Simulation summary

Crystal, Symmetry, Case, Functional, Remark, Result
ZnPd₅P, P4/mmm, -, r²SCAN, -, a-axis lattice constant 3.8918 Å; lattice constant c 6.8036 Å
"N-doped amorphous In-Ga-O (one N_O, In:Ga = 1:2)", -, "O site originally coordinated by three Ga at 1.88, 1.91 and 1.95 Å, Fermi level at the CBM, relative to ½N₂ and ½O₂", HSE06 (relaxed in HSE06), "a learned potential made the glass; not checked against measurements, and a related check on crystals missed; one site in one model", "defect formation energy, q = +1 5.48 eV; defect formation energy, q = 0 4.38 eV; defect formation energy, q = -1 3.25 eV"
gaseous RuBr, -, name: ruthenium monobromide, ωB97M-V//ωB97X-D3(BJ), -, weight of Ru-centered 4d orbitals in the vertical-ionization hole orbital 88 %; weight of Br-centered 4p orbitals in the vertical-ionization hole orbital 11 %; RMS radius of the orbital vacated by vertical ionization 1.3 Å
amorphous Ga2O3, -, "Ga atom (bonded to 5 O; to 4 O without the defect; 3.93 Å from the defect) at an O vacancy holding one H (charge -1; as H on metal; the missing O was bonded to 3 Ga; nearest metals Ga at 1.6 Å, Ga at 1.6 Å, Ga at 2.1 Å, Ga at 3.3 Å and Ga at 3.4 Å)", LAK on r2SCAN geometries, "such values missed their lab check; a learned potential made the glass; metals trap two of the electrons, and in HSE06 such forms are almost never as stable as charge +1", NQCC C_Q for Ga-71 -13.9 MHz
amorphous InGaZnO₄ quenched at 3 K/ps, -, "Ga atom (bonded to 5 O; 2.96 Å from the defect) at an O vacancy (charge +2; the missing O was bonded to 3 In; nearest metals In at 1.9 Å, In at 2.3 Å, In at 2.3 Å, Ga at 3.0 Å and Ga at 3.5 Å)", r²SCAN, such values missed their lab check; a learned potential made the glass, NQCC C_Q for Ga-71 10.5 MHz; electric field gradient asymmetry parameter 0.63
gas-phase reaction InMe2(NMe2) → InHMe2 + MeN=CH2, -, -, transition-state theory on ωB97M(2)//PBE0-D3(BJ), not checked against measurements, log10 of the HPL rate constant k∞ in s⁻¹ at 200 °C -2.8; log10 of the HPL rate constant k∞ in s⁻¹ at 300 °C 0.0; log10 of the HPL rate constant k∞ in s⁻¹ at 400 °C 2.1
gas-phase dissociative electron attachment e⁻ + PH(NHMe)2 → P(NHMe)2⁻ + H, -, -, CCSD(T)//ωB97X-D3(BJ), not checked against measurements, 0 K thermochemical threshold energy 2.73 eV
Cu2O, Pn-3m, "N on O's site next to a vacancy of O, charge -1", r²SCAN, "such values missed their lab check, which had only other elements", "Cu 2p XPS binding energy shift from the pristine host (initial-state approximation, one atom 4.7 Å away from the defect center) -0.33 eV"